{"formula": "Zr2ReTc3", "sg": "R-3m", "xc": "DFT-r2SCAN", "formation energy [eV per atom]": -0.34}
{"formula": "Na2CuNbS4", "sg": "P-42m", "xc": "DFT-r2SCAN", "formation energy [eV per atom]": -1.08}
{"formula": "LaCrC2", "sg": "Pnma", "xc": "DFT-r2SCAN", "formation energy [eV per atom]": -0.05}
{"formula": "zuktamrurite (FeP2)", "xc": "DFT-PBEsol", "formation energy [eV per atom]": -0.69, "observed": "formation enthalpy -42 kcal/mol, or -0.607 eV/atom (298 K)"}
{"formula": "LiRhS2", "sg": "R-3m", "xc": "DFT-r2SCAN", "formation energy [eV per atom]": -0.92}
{"formula": "ScTaSe2S2", "sg": "C2/m", "xc": "vdW-DF3-opt2", "formation energy [eV per atom]": -1.25}
{"formula": "TlNi2S3", "sg": "R-3m", "xc": "r²SCAN+rVV10", "formation energy [eV per atom]": -0.49}
{"formula": "MgAl2Te4", "sg": "I-42m", "xc": "r²SCAN+rVV10", "formation energy [eV per atom]": -0.67}
{"formula": "CsZn4SnSb2", "sg": "P4/mmm", "xc": "DFT-r2SCAN", "formation energy [eV per atom]": -0.19}
{"formula": "Cs2AgClF8", "sg": "Immm", "xc": "DFT-r2SCAN", "formation energy [eV per atom]": -1.74}
{"formula": "Cs2NiO2", "sg": "I4/mmm", "xc": "r²SCAN+rVV10", "formation energy [eV per atom]": -1.34}
{"formula": "La5Ru2Bi", "sg": "I4/mcm", "xc": "DFT-PBEsol", "formation energy [eV per atom]": -0.44}
{"formula": "HfNbMo4", "sg": "C2/m", "xc": "DFT-r2SCAN", "formation energy [eV per atom]": -0.11}
{"formula": "BaAc3", "sg": "I4/mmm", "xc": "DFT-r2SCAN", "formation energy [eV per atom]": 0.09}
{"formula": "Cs2O", "sg": "R-3m", "xc": "DFT-HSE06", "formation energy [eV per atom]": -0.91, "observed": "formation enthalpy -346 kJ/mol (hexagonal, 298 K)"}
{"formula": "BiF3", "sg": "Pmmn", "xc": "DFT-r2SCAN", "formation energy [eV per atom]": -2.53, "observed": "BiF3 (phase not stated): formation enthalpy -900 kJ/mol, or -2.33 eV/atom (298 K)"}
{"formula": "CsMgI3", "sg": "P63/mmc", "xc": "r²SCAN+rVV10", "formation energy [eV per atom]": -1.48}
{"formula": "BiMgSe2I", "sg": "C2/m", "xc": "r²SCAN+rVV10", "formation energy [eV per atom]": -0.89}
{"formula": "CaAl4", "sg": "I4/mmm", "xc": "DFT-r2SCAN", "formation energy [eV per atom]": -0.23}
{"formula": "HfMnB4", "sg": "P6/mmm", "xc": "DFT-r2SCAN", "formation energy [eV per atom]": -0.68}
{"formula": "Bi2FeCrO6", "sg": "R3", "xc": "DFT-r2SCAN", "formation energy [eV per atom]": -1.65}
{"formula": "Rb2Sn(OH)6", "sg": "R-3", "xc": "r²SCAN+rVV10", "formation energy [eV per atom]": -1.48}
{"formula": "AcNiPb", "sg": "P-6m2", "xc": "DFT-r2SCAN", "formation energy [eV per atom]": -0.40}
{"formula": "Li2O", "sg": "P63mc", "xc": "DFT-r2SCAN", "formation energy [eV per atom]": -1.86, "observed": "Li2O (Fm-3m): formation enthalpy -599 kJ/mol (298 K)"}
{"formula": "BaInSn4", "sg": "P6/mmm", "xc": "DFT-PBEsol", "formation energy [eV per atom]": -0.34}
{"formula": "Y3Ag3Hg2", "sg": "P-62m", "xc": "r²SCAN+rVV10", "formation energy [eV per atom]": -0.34}
{"formula": "CaTe2", "sg": "P4/nmm", "xc": "r²SCAN+rVV10", "formation energy [eV per atom]": -1.11}
{"formula": "CaZrHg6", "sg": "Fm-3m", "xc": "DFT-PBEsol", "formation energy [eV per atom]": -0.31}
{"formula": "Heusler Fe2TiSn", "sg": "Fm-3m", "xc": "r²SCAN+rVV10", "formation energy [eV per atom]": -0.14}
{"formula": "LiRuCuSi", "sg": "P42/mmc", "xc": "DFT-r2SCAN", "formation energy [eV per atom]": -0.37}
{"formula": "Cs2TlBiF6", "sg": "Fm-3m", "xc": "DFT-HSE06", "formation energy [eV per atom]": -2.47}
{"formula": "CaSnSiS4", "sg": "Pnma", "xc": "r²SCAN+rVV10", "formation energy [eV per atom]": -1.19}